## isolated neutral Ni–Ge atom pair, lowest potential curve found, separated-atom asymptote set to zero
scalar-relativistic LDA results
remark: not checked against measurements
interaction potential at an internuclear distance of 0.6 Å: 767.2 eV
interaction potential at an internuclear distance of 0.7 Å: 447.8 eV
interaction potential at an internuclear distance of 0.8 Å: 264.7 eV
interaction potential at an internuclear distance of 0.9 Å: 157.9 eV
interaction potential at an internuclear distance of 1 Å: 92.54 eV
interaction potential at an internuclear distance of 1.1 Å: 54.05 eV

## LaRu3B2 (space group P6/mmm), r2SCAN structure
LAK + Boltzmann transport with a constant mean free path results
remark: the same calculation in r2SCAN missed its lab check
effective carrier density derived from the magnitude of the averaged Hall coefficient at 295 K: 8.76 ×10²² cm⁻³
carrier Hall mobility normalised to a mean free path of 1 nm at 295 K: 0.668 cm²/(V s)

## gas-phase reaction Y(SiMe3)3 → Y(SiMe3)2 + SiMe3
a collision-limit estimate on ωB97M-V//PBE0-D3(BJ) results
remark: not checked against measurements
log10 of the upper limit to the high-pressure-limit rate constant (s⁻¹) at 200 °C: -5.7
log10 of the upper limit to the high-pressure-limit rate constant (s⁻¹) at 300 °C: -1.2
log10 of the upper limit to the high-pressure-limit rate constant (s⁻¹) at 400 °C: 1.9

## reaction Mo(C₆H₆)₂(gas) + 2 SiH₃N(CH₃)₂(gas) ⟶ MoSi₂(solid) + 2 C₆H₆(gas) + 2 CH₃NCH₂(gas) + 4 H₂(gas)
r2SCAN+rVV10//rev-vdW-DF2 results
remark: this method missed its lab check, putting depositions too far uphill
electronic energy change of the reaction, ΔE: -0.05 eV
ΔG at 200 °C with each gas at 1 bar: -3.51 eV
ΔG at 300 °C with each gas at 1 bar: -4.13 eV
ΔG at 400 °C with each gas at 1 bar: -4.76 eV

## Y,Ta-codoped polar orthorhombic HfO₂ (Pca2₁) with 12.5% Y and 12.5% Ta on the cation sites, unstressed, disorder represented by a single Hf₂₄Y₄Ta₄O₆₄ quasirandom cell
HSE results
remark: not checked against measurements
tr(ε∞)/3: 4.45

## CH₃NCO* dissociation into CH₃N* and CO* on Ru(101̄1)
rev-vdW-DF2 results
d(N–C) at the transition state for the bond being cleaved: 1.82 angstrom
TS imaginary mode frequency with a frozen slab (absolute value): 488 cm⁻¹
transition-state net Bader charge of the adsorbate: -0.68 e
ZPVE correction to the forward barrier height: -0.05 eV

## NH₃-promoted aqueous-phase hydrolysis of the Sn-O linkage in the Sn(OH)₃-OSn(OH)₃ cluster representing SnO₂, 3 extra explicit H2O, [etchant] = 1 M, hydrolysis pathway
ωB97M-V/SMD//B3LYP-D4 results
remark: this method missed its lab check; includes the metal's uptake of water; the metal may hold too few waters; forms with a further bridge, which can be much lower, were left out
Gibbs free energy of the reactant complex relative to the separated reactants at 25 °C: -99.9 kJ/mol
transition-state Gibbs energy with respect to the separated reactants (Sn–O scission, 25 °C): -58.7 kJ/mol
relative free energy of the product complex (PC) at 25 °C, with the sum of the isolated reactants set to zero: -61.6 kJ/mol

## protonolysis reaction NbCl₅(g) + N₂H₄(g) → Nb(NH₂NH)Cl₄(g) + HCl(g)
transition-state theory with Eckart tunneling on ωB97M-V//ωB97X-D3(BJ) results
remark: this method missed its lab check on rates; overstated, as the saddle lies below the reactants
log10(k∞/k_coll) at 100 °C: -3.8
log10(k∞/k_coll) at 200 °C: -4.3
log10(k∞/k_coll) at 300 °C: -4.6
log10(k∞/k_coll) at 400 °C: -4.8

## clean W(110) surface, reaction [C2H3O2]* + WCl5 → Cl* + [C2H3O2]WCl4* at a full inhibitor layer of acetic acid (bound by AcOH → C2H3O2* + ½ H2; 7.4 per nm²), 10 Pa gas pressure, 1.48 nm² cell
transition-state theory on rev-vdW-DF2//r2SCAN+rVV10 results
remark: not checked against measurements; from a constrained structure, not a true saddle; the adsorbed precursor is ionized, so this holds only at about one per cell; the final products' energy is unknown; with estimated vibrations
log10 of the net turnover frequency in s⁻¹ at 250 °C, neglecting competing reactions: -32.6
log10 of the net turnover frequency in s⁻¹ at 400 °C, neglecting competing reactions: -25.5
log10 of the net turnover frequency in s⁻¹ at 550 °C, neglecting competing reactions: -20.9

## Si(100)-2×1:H, with a single H on every dimer atom, reaction Hf(MeCp)2Me(OMe) → Hf(MeCp)2(OMe)* + Me* (opening one of the surface's Si-Si bonds; Hf(MeCp)2Me(OMe) = methoxo(methyl)bis(methylcyclopentadienyl)hafnium), surface cell area 1.18 nm²
HSE06-D3(BJ)//r2SCAN+rVV10 results
remark: not checked against measurements
E(adsorbed products) − E(separated reactants): -0.92 eV

## gaseous Fe(CO)(NO), name: carbonyl(nitrosyl)iron
CCSD(T)//ωB97X-D3(BJ) results
remark: not checked against measurements
VIE: 7.48 eV
E(neutral) − E(anion) with both at the neutral equilibrium geometry: 1.05 eV
EA_ad: 1.32 eV
anion vertical detachment energy: 2.08 eV

## zinc blende gallium arsenide, Naᵢ defect
r²SCAN results
QTAIM charge of the Na atom with the defect in the +1 charge state: 0.80 e